| Compound | Symmetry | Case | Functional | Remark | Ir–O distance to the 3 nearest O neighbors [Å] | Longitudinal force constant Φ_L(Ir–O) for the 3 O atoms nearest to Ir [eV/Å²] | d(Ir–O) for the 4th nearest O atom [Å] | k_stretch(Ir–O) for the 4th nearest O [eV/Å²] | d(Ir–O) for the 5th nearest O atom [Å] | k_stretch(Ir–O) for the 5th nearest O [eV/Å²] |
|---|---|---|---|---|---|---|---|---|---|---|
| ZnInGaO4 | R3m | iridium replacing zinc, ordered host, defect in charge state +3 | HSE06 hybrid DFT | its small supercell probably lowers the symmetry | 1.85 | 25.9 | 2.00 | 10.2 | 2.07 | 7.7 |